{"compound": "B19 TiAu", "space_group": "Pmma", "system": "at 300 K", "method": "DFT (r2SCAN)", "median mean free path Λ of thermal energy carriers [nm]": 24, "median speed of heat-carrying phonons [km/s]": 2.0, "median τ of heat-carrying phonons [ps]": 13}
{"compound": "tetragonal BaPt2S3", "space_group": "P41212", "method": "DFT (r2SCAN)", "remark": "signs depend on the cell's orientation", "r41 [pm/V]": -0.46}
{"compound": "NbCrSi", "space_group": "P-62m", "method": "DFT (r2SCAN)", "one-dimensional r.m.s. amplitude of vibration of niobium atoms at 0 K [Å]": 0.033, "one-dimensional r.m.s. amplitude of vibration of chromium atoms at 0 K [Å]": 0.040, "one-dimensional r.m.s. amplitude of vibration of silicon atoms at 0 K [Å]": 0.045}
{"compound": "orthorhombic Tl2AlF5", "space_group": "Cmcm", "system": "electrons", "method": "r²SCAN + SOC", "Seebeck coefficient at 300 K and a carrier concentration of 1e+18 cm⁻³ [uV/K]": -475, "Seebeck coefficient at 300 K and a carrier concentration of 1e+19 cm⁻³ [uV/K]": -282, "Seebeck coefficient at 300 K and a carrier concentration of 1e+20 cm⁻³ [uV/K]": -124, "Seebeck coefficient at 300 K and a carrier concentration of 1e+21 cm⁻³ [uV/K]": -37}